Compound & Space group & Method & Density [g/cm³] & Energy above competing phases [meV/atom] & Cohesive energy [eV/atom] & States at Fermi level [per eV per atom] \\
\hline
Co$_3$NiSn$_2$ & P4/mmm, #123 & DFT-r2SCAN & 9.50 & 335 & 3.96 & 0.43 \\